Simulation summary

[r2SCAN with HSE06 band edges] Hf2N2S (P-3m1), Er-on-Hf substitution (remark: 4f levels left out): (0/-1) acceptor level above the valence band = 0.01 eV, (0/-1) acceptor level below the conduction band = 1.75 eV
[DFT-HSE06] indium gallium zinc oxide (InGaZnO4) (P2/m), Al-Al pair (Al(Ga)–Al(Ga)), ordered alloy: E_bind (isolated defects minus complex) for Fermi level at the valence band maximum = -0.01 eV, E_bind (isolated defects minus complex) for Fermi level in the middle of the gap = -0.01 eV, E_bind (isolated defects minus complex) for Fermi level at the conduction band minimum = -0.01 eV, E_bind (isolated defects minus complex) for neutral defects = -0.01 eV
[DFT-HSE06] monoclinic zirconium oxide (P2_1/c), C-Y pair (C(O)–Y(Zr)): (+3/+2) triple donor level above the valence band = 3.01 eV, (+3/+2) triple donor level below the conduction band = 2.20 eV, (+2/0) transition level above the valence band = 3.17 eV, (+2/0) transition level below the conduction band = 2.03 eV, (0/-1) acceptor level above the valence band = 3.32 eV, (0/-1) acceptor level below the conduction band = 1.89 eV
[DFT-HSE06] SnZrS3 (Pnma), Tm-on-Sn substitution (remark: further charges may be stable; 4f levels left out): (+1/0) donor level above the valence band = 1.50 eV, (+1/0) donor level below the conduction band = 0.02 eV
[DFT-r2SCAN] Ba2MgB2O6(0001) surface (R-3m), Ba-terminated, with BO3 beneath, from the bulk band edges: electron affinity χ = -2.0 eV
[DFT-HSE06] hafnium dioxide (HfO2) (Pca2_1), Mg-Ta pair (Mg(Hf)–Ta(Hf)) (remark: the host may rearrange around Mg_Hf–Ta_Hf(+1)): (+1/-1) transition level above the valence band = 1.22 eV, (+1/-1) transition level below the conduction band = 4.87 eV
[r2SCAN with HSE06 band edges] Cu2CdSiSe3S (Cm), S vacancy (remark: further charges may be stable): (+2/0) transition level above the valence band = 0.37 eV, (+2/0) transition level below the conduction band = 1.30 eV, (0/-2) transition level above the valence band = 1.62 eV, (0/-2) transition level below the conduction band = 0.05 eV
[DFT-r2SCAN] anatase (titania), (1 0 1) slab, O-terminated, with Ti beneath: outward relaxation of surface O atoms relative to the slab center = -0.02 angstrom